Calculated properties

compound, method, remark, thermodynamic threshold energy at 0 K [eV]
gas-phase dissociative ionization e⁻ + GeMe(OMe)2 → GeMe(OMe) + OCH3⁺ (rearranged) + 2 e⁻, B2GP-PLYP-D3(BJ)//ωB97X-D3(BJ), not checked against measurements, 9.35
gas-phase dissociative ionization e⁻ + InMe2(NEtMe) → InMe(NEtMe) + CH3⁺ + 2 e⁻, r2SCAN-D4//ωB97X-D3(BJ), not checked against measurements, 12.55
dissociative electron capture by gaseous SiF2BrI to give SiF2Br⁻ and atomic iodine, CCSD(T)//ωB97X-D3(BJ), not checked against measurements, 0.46
"Cl⁻ formation from gaseous SiHClBr by electron-induced ion-pair dissociation, leaving SiHBr⁺", PBE0-D3(BJ)//ωB97X-D3(BJ), not checked against measurements, 8.85
gas-phase reaction e + FeH(CO) → CO⁺ + FeH + 2e, CCSD(T)//ωB97X-D3(BJ), not checked against measurements; spin-contaminated, 15.53
the gas-phase dissociative ionization e⁻ + Ni(MeCp)(allyl) → Ni(allyl)⁺ + MeCp + 2 e⁻, PBE0-D3(BJ)//ωB97X-D3(BJ), not checked against measurements, 10.44
gas-phase dissociative electron attachment e⁻ + MoO2(NMe2) → MoO2 + NMe2⁻, r2SCAN-D4//ωB97X-D3(BJ), not checked against measurements, 3.38
gas-phase dissociative electron attachment e⁻ + AlCl3(NMe3) → AlCl2(NMe3) + Cl⁻, ωB97M-V//ωB97X-D3(BJ), not checked against measurements, 1.95
gas-phase dissociative ionization e⁻ + HfCp2Cl2 → HfCp2Cl + Cl⁺ + 2 e⁻, ωB97M-V//ωB97X-D3(BJ), not checked against measurements, 17.65
gas-phase reaction e + RuH(PF3)2 → PF3⁺ + RuH(PF3) + 2e, ωB97M-V//ωB97X-D3(BJ), not checked against measurements, 12.89
gas-phase dissociative electron attachment e⁻ + CdMe2 → CdMe + CH3⁻, PBE0-D3(BJ)//ωB97X-D3(BJ), not checked against measurements, 2.66
gas-phase ion-pair formation e⁻ + BBr3(OMe2) → BBr3⁻ + Me2O⁺ + e⁻, ωB97M-V//ωB97X-D3(BJ), not checked against measurements, 9.55